Simulation summary

Calculations on the (310) surface of Sc4CoPt in I422 with r2SCAN yield a specific surface energy of 1.4 J/m^2. Calculations on the (110) surface of MnCo8 in I4/mmm with r2SCAN yield a specific surface energy of 2.3 J/m^2. With r2SCAN, we obtain for the (101) facet of NbAu in P4/nmm, no. 129 a specific surface energy of 1.8 J/m^2. Calculations on the (001) facet of Rb₂S in Pnma, no. 62 with r2SCAN+rVV10 yield a specific surface energy of 0.3 J/m^2. Calculations on the (103) surface of Fe5B3 in I4/mcm with r2SCAN yield a specific surface energy of 2.7 J/m^2. With r2SCAN, we obtain for the (511̄) facet of Fe₈Co₂Si in C2/m, no. 12 a specific surface energy of 2.4 J/m^2. With r2SCAN, we obtain for the (100) facet of Ti₄WIr₃ in I4/mmm, no. 139 a specific surface energy of 2.4 J/m^2. With r2SCAN+rVV10, we obtain for the (0001) facet of LuBiTe₃ in R3m, no. 160 (remark: may be polar) a specific surface energy of 0.2 J/m^2. Calculations on the (130) facet of CsLaCdTe₃ in Cmcm, no. 63 with r2SCAN+rVV10 yield a specific surface energy of 0.4 J/m^2. Calculations on the (100) surface of Ga8O5(BO4)(BO3)3 in Cm with r2SCAN (remark: may be polar) yield a specific surface energy of 0.9 J/m^2. With r2SCAN, we obtain for the (110) facet of B2 ScAl a specific surface energy of 1.3 J/m^2. With r2SCAN, we obtain for the (211) facet of Fe₁₃Co₃ in P4/mmm, no. 123 a specific surface energy of 2.7 J/m^2. Calculations on the (310) facet of As₂S₅ in Fdd2, no. 43 with r2SCAN+rVV10 yield a specific surface energy of 0.2 J/m^2. Calculations on the (211) facet of Cu₂CdO₄ in I4₁/a, no. 88 with r2SCAN+U yield a specific surface energy of 1.3 J/m^2. With r2SCAN, we obtain for the (303̄1) facet of ScFe₃Si₂ in P6/mmm, no. 191 a specific surface energy of 2.2 J/m^2. Calculations on the (010) facet of Nb₄Ru in C2/m, no. 12 with r2SCAN yield a specific surface energy of 2.4 J/m^2. Calculations on the (301) facet of Ta₅Ga₃ in I4/mcm, no. 140 with r2SCAN yield a specific surface energy of 2.5 J/m^2. With r2SCAN, we obtain for the (101) facet of Cu₄TiTe₄ in I4̄2m, no. 121 (remark: may be polar) a specific surface energy of 0.5 J/m^2. Calculations on the (100) surface of Sr2PrSbO6 in Fm-3m with r2SCAN (remark: perhaps lowered by a distortion) yield a specific surface energy of 1.0 J/m^2. With r2SCAN+rVV10, we obtain for the (100) facet of Zn₅Al₂S₈ in I4̄m2, no. 119 a specific surface energy of 0.7 J/m^2. With r2SCAN+rVV10, we obtain for the (101) surface of Zr3N4 in Pnma a specific surface energy of 2.0 J/m^2. Calculations on the (111) surface of ScZrOs2 in Fm-3m with r2SCAN yield a specific surface energy of 2.8 J/m^2. Calculations on the (110) facet of Cu₂HgGeTeSe₃ in Cm, no. 8 with r2SCAN yield a specific surface energy of 0.4 J/m^2. Calculations on the (010) facet of CdSiAsP in Cc, no. 9 with r2SCAN yield a specific surface energy of 0.7 J/m^2.